Crystal	System	Theory	Remark	Back-reaction barrier, Eb,rev [eV]
threefold-coordinated Si with two C and one O neighbours near the SiO2/3C-SiC(001) interface	0.8 Å into the 3C-SiC from interface 1, total charge 0, reaction: Si• + H2 → Si-H + H	r2SCAN+rVV10	one path at one site in one model; the products have a lower arrangement; the same calculation in HSE06 missed its lab check	0.04